RuCo<sub>3</sub> [#166] (under biaxial strain of -3% in the (0001) plane) was studied in PBEsol, where its lattice constant a equals 2.459 Å, its lattice constant c equals 24.63 Å, its density equals 10.73 g/cm³, its mean distance to the nearest neighbour equals 2.441 Å, its shortest distance from Co to its first shell of neighbours equals 2.435 Å and its longest distance from Co to its first shell of neighbours equals 2.557 Å.